Calculated properties

Crystal, System, Method, Remark, Result
adsorbate-free Si(001)-(2×1), "reaction SiH2(g) → SiH2* (addition to dangling bonds; the Si atom bridges the two sites) at neighbouring atoms of two dimers in one row (bare Si and bare Si), 2.36 nm² cell", HSE06-D3(BJ)//r2SCAN+rVV10, not checked against measurements; a structure isn't fully relaxed; one of the step's bonds has already formed, "adsorption energy before reaction, E(adsorbed) − E(separated) -3.66 eV"
α-cristobalite SiO2(101) with 4.9 single silanols per nm², "reaction O-Sn(NMe2)3* + NH3 → O-Sn(NH2)(NMe2)2* + HNMe2 (co-reactant's ligand exchange; following O-H* + Sn(NMe2)4 → O-Sn(NMe2)3* + HNMe2; the grafted Sn is bonded to one O of the surface), 1.63 nm² cell", HSE06-D3(BJ)//r2SCAN+rVV10, not checked against measurements, "adsorption energy before reaction, E(adsorbed) − E(separated) -0.74 eV; energy of reaction between isolated reactants and isolated products 0.01 eV; E(separated products, best site found) − E(separated reactants) -0.07 eV; reaction energy from separated reactants to adsorbed products, before desorption -0.74 eV; ΔE_des of the gaseous product 0.75 eV"